First-principles data

LDA gives the (100) surface of CaInClBr2 (Cmcm) (8.5 Å film) a calculated minimum vertical band gap of 2.685 eV. GGA-PBEsol predicts that hexagonal TiRhP (P-62m) has a formation energy per atom of -1.21 eV/atom. r²SCAN+rVV10 predicts that Ta2GaC MAX phase (P63/mmc) has a DOS within ~0.4 eV of E_F of 0.326 states/eV per atom. vdW-DF2 predicts that neutral antisite Co on the Fe sublattice (next to 4 Fe, 4 Mn and 4 Ni) in monoclinic MnFe4CoNi2 (P2/m) (relative to the pure elements, supercell of 32 atoms) (remark: doubtful: it includes the strain energy of another functional's geometry) has a defect formation enthalpy ΔH_f of 0.01 eV. r²SCAN predicts that W at the Si position in wurtz-stannite MgCu2SiSe4 (1 in every 4 substituted) has a ΔE_sub of 2.08 eV. r²SCAN-L gives the (100) monoclinic MgAg3ZnGa surface (P21/m) (14.8 Å thick layer) a calculated bandgap of 0.00 eV. PBEsol+DMFT gives neutral antisite Nb on the Fe sublattice in cubic NbFeCo4 (F-43m) (calculated in a cell of 24 atoms) a largest persistent d-electron local moment in the paramagnet of 2.189 Bohr magnetons and a maximum instantaneous local moment of a d shell of 2.542 Bohr magnetons. HSE06 predicts that rhombohedral ordered Cd0.375Zn0.625Te (R3m) has a calculated largest spacing between adjacent energy levels near the Fermi level of 1.649 eV and a calculated HOMO-LUMO energy gap ΔE_HL of 1.649 eV. HSE06+D3(BJ) gives Te at the I position in rhombohedral LaFBrI (R3m) (1 in every 7 substituted) (remark: doubtful: it includes the strain energy of another functional's geometry) a ΔE_sub of 2.83 eV. LDA predicts that the (11-20) hexagonal SrAl2 surface (P6/mmm) (9.3 Å thick layer) (remark: doubtful: it includes the strain energy of another functional's geometry) has a surface formation energy of 1.13 J m-2. r²SCAN predicts that the (11-20) rhombohedral Ag2Cu7 surface (R-3) (4.6 Å thick layer) (remark: doubtful: the k-mesh, or the interpolation on it, may be too coarse) has a work function Φ of 4.47 eV. r²SCAN+rVV10 gives a neutral vacancy on the Co sublattice (site 7 of 7) in monoclinic PdCo7Si2Ge2 (Pm) (relative to the pure elements, supercell of 24 atoms) (remark: doubtful: it includes the strain energy of another functional's geometry) a defect formation enthalpy ΔH_f of 1.38 eV. r²SCAN gives the (10-10) rhombohedral Po surface (R-3m) (6.9 Å thick layer) a work function Φ of 4.70 eV. GGA-PBEsol gives the (111) cubic MnIr3 surface (Pm-3m) (4.4 Å thick layer) a surface formation energy of 2.65 J m-2. r²SCAN+rVV10 predicts that As substituting for N (next to 1 Ga, 2 Ge and 1 Zn) in Zn3Ga2Ge3N8 (P-4) (1 in 16) has a calculated largest spacing between adjacent energy levels near the Fermi level of 0.965 eV and a calculated HOMO-LUMO energy gap ΔE_HL of 0.965 eV. rVV10 gives a 2D form of monoclinic PoHgSe2 (C2/m) (4-layer slab) a calculated bandgap of 0.22 eV. GGA-PBEsol gives Cd at the Mg position (next to 2 Ag, 9 Mg and 3 Rh) in monoclinic Mg3RhAg (C2/c) (1 in every 18 substituted) a ΔE_sub of 0.12 eV. BEEF-vdW gives Zn at the Al position (10-fold site) in tetragonal NiAl2 (I4/mmm) (1 in every 20 substituted) a DOS within ~0.4 eV of E_F of 0.398 states/eV per atom. r²SCAN+D3(BJ) gives Pb at the In position (site 2 of 7) in trigonal ordered In0.875Ga0.125Se0.75S0.25 (P3m1) (1 in every 21 substituted) a lattice parameter along the a axis of 3.968 Å, a c lattice constant of 33.42 Å, an average distance from the impurity site to the 4 nearest atoms of 2.817 Å and a relative change in volume per atom of 1.021 %. LDA predicts that Te at the S position (site 1 of 3) in orthorhombic Ag3AsS4 (Pmn21) (1 in every 16 substituted) (remark: doubtful: it includes the strain energy of another functional's geometry) has a ΔE_sub of 0.72 eV. vdW-DF-cx predicts that Fe2P2O7 (C2/m) has a largest atomic spin magnetic moment of 3.641 Bohr magnetons. optB88-vdW gives TaTiSi3C5 (Cm) (remark: doubtful: it includes the strain energy of another functional's geometry) a formation energy per atom of -0.11 eV/atom. HSE06 predicts that cubic Ir4ZnSn7 (Fd-3m) (distant dopant pair) (remark: doubtful: it includes the strain energy of another functional's geometry) has a defect–defect interaction energy (negative if attractive) of -0.086 eV. MS1 gives Lu substituting for Ce in CeNi2Al3 (P6/mmm) (1 in 6) (remark: doubtful: it includes the strain energy of another functional's geometry) a ΔE_sub of -0.05 eV. r²SCAN predicts that Sc2RuCo (P4/mmm) has a calculated bandgap of 0.00 eV. r²SCAN+rVV10 predicts that Pt substituting for Ni in Sc3NiZn2 (C2/m) (1 in 4) has a DOS within ~0.4 eV of E_F of 0.649 states/eV per atom. r²SCAN gives Sb at the S position (site 1 of 3) in orthorhombic Li2B2S5 (Cmcm) (1 in every 30 substituted) a total spin moment per cell of 1 Bohr magnetons and a largest atomic spin magnetic moment of 0.191 Bohr magnetons. SCAN+rVV10 gives Mn at the Cr position in trigonal NaCrSe2 (P-3m1) (1 in every 9 substituted) a total spin moment per cell of 28 Bohr magnetons and a largest atomic spin magnetic moment of 4.046 Bohr magnetons. HSE06 gives the (010) monoclinic CuVO3 surface (Cm) (9.4 Å thick layer) a valence band maximum below the vacuum level of 5.25 eV. HSE06 predicts that the (100) surface of Y2Au2Pb (P42/mnm) (11.9 Å film) (remark: doubtful: it includes the strain energy of another functional's geometry) has a surface formation energy of 1.18 J m-2. PBEsol+SOC predicts that elpasolite K2NaFeF6 has a largest atomic spin magnetic moment of 4.141 Bohr magnetons and a largest single-atom μ_orb (magnitude) of 0.014 Bohr magnetons. PBEsol+DMFT gives a neutral vacancy on the Cu sublattice in bandylite (H4CuBO4Cl) (calculated in a cell of 44 atoms) a largest persistent d-electron local moment in the paramagnet of 1.189 Bohr magnetons and a maximum instantaneous local moment of a d shell of 1.455 Bohr magnetons.